Calculated properties

CuCoRhS4 [P4122] by r2SCAN => formation energy -0.54 eV/atom
SrCu2Au10 [Fmmm] by r2SCAN => formation energy -0.23 eV/atom
YCuSnS3 [Ama2] by r2SCAN => formation energy -1.21 eV/atom
La3Ni2Au2 [C2/m] by r2SCAN => formation energy -0.64 eV/atom